DFT results

| Crystal | Case | Theory | Remark | Result |
|---|---|---|---|---|
| CuAu-type In0.5Ga0.5As | pair made of a substitutional S impurity at the As site and a substitutional Be impurity at the Ga site, In and Ga in alternate (001) planes (the real alloy is mostly random), charge 0, atom: Be with 1 S at 2.31 Å and 3 As at 2.31 to 2.32 Å, part of the defect | r2SCAN ΔSCF | such values missed their lab check, which had only other elements; one k-point can split like atoms by about 0.3 eV | core-level Be 1s binding-energy shift (relative to Be on Ga's site at charge -1) 0.77 eV |
| O2 adsorbed on Ir(211) precovered with 1.6 (MeCp) per nm² | 1.82 nm² cell | rev-vdW-DF2 | an adsorbed state may be short-lived | net Bader charge on the adsorbate -0.82 e; work function change on adsorption 0.16 eV; highest harmonic wavenumber of the adsorbate 566 cm-1 |